First-principles data

- monoclinic HfO2 (space group P21/c), S on O's site next to a vacancy of O, on the O site with 3 Hf neighbours at a mean 2.08 Å and the O site with 3 Hf neighbours at a mean 2.08 Å, net spin 1 μB at charge +3 and 0 μB at charge +2, in a metastable form at charge +3: HISS (remark: it has rearranged away from the named sites; one charge is never the lowest (negative U); such values missed their lab check) E_em^vert (e⁻ capture, initial q = +3) 4.06 eV, vertical optical ionization energy, electron to the conduction band, initial charge state +2 6.53 eV
- α-Al2O3 (space group R-3c), interstitial Ag, net spin 2 μB at charge +3 and 1 μB at charge +2: HISS (remark: the same atoms are lower as another defect; such values missed their lab check) E_em^vert (e⁻ capture, initial q = +3) 6.65 eV, vertical optical ionization energy, electron to the conduction band, initial charge state +2 9.21 eV, vertical emission energy for radiative capture of a hole by the defect in charge state +2 0.23 eV, vertical valence-band-to-defect transition energy, initial charge +3 2.80 eV
- 4H-SiC (space group P63mc), vacancy–B defect pair (V(Si)–B(C)), on the hexagonal site of Si and the quasi-cubic site of C, net spin 1 μB at charge 0 and 2 μB at charge -1, in a metastable form at charge 0: r2SCAN (remark: the same atoms are lower as another defect; may be a broken-symmetry spin state; such energies were too low in their lab check) E_em^vert (e⁻ capture, initial q = 0) 1.67 eV, vertical optical ionization energy, electron to the conduction band, initial charge state -1 2.13 eV, vertical emission energy for radiative capture of a hole by the defect in charge state -1 0.48 eV, vertical valence-band-to-defect transition energy, initial charge 0 0.94 eV
- ordered Hf0.5Zr0.5O2 (space group Pc), H–F defect pair (H(i)–F(O)), on the O site with 1 Hf + 2 Zr neighbours at a mean 2.11 Å, net spin 1 μB at charge +1 and 0 μB at charge 0, in a metastable form at charge +1: HISS (remark: one charge is never the lowest (negative U); such values missed their lab check) E_em^vert (e⁻ capture, initial q = +1) 1.88 eV, vertical optical ionization energy, electron to the conduction band, initial charge state 0 5.78 eV
- monoclinic ZrO2 (space group P21/c), Ni replacing Zr (Ni(Zr)), net spin 2 μB at charge 0 and 1 μB at charge -1: HISS (remark: the same atoms are lower as another defect; a lower electronic state was found; such values missed their lab check) E_em^vert (e⁻ capture, initial q = 0) 3.02 eV, vertical optical ionization energy, electron to the conduction band, initial charge state -1 6.00 eV